First-principles data

r²SCAN gives intermetallic YbCoGa5 (P4/mmm) an average net Bader charge per Yb atom of 1.26 e, an average net Bader charge per Co atom of -0.58 e and an average net Bader charge per Ga atom of -0.14 e.
r2SCAN shifted to the HSE06 gap gives lead yttrium tin sulfide (Pb3Y2Sn3S12) (Pmc2_1) a static refractive index n(0) of 2.89, an electronic contribution to the dielectric constant of 8.36, a n(589 nm) of 3.28, a long-wavelength birefringence of 0.057, an optical anisotropy Δn (589 nm) of 0.163 and a direct absorption onset at α = 1 μm⁻¹ of 1.93 eV.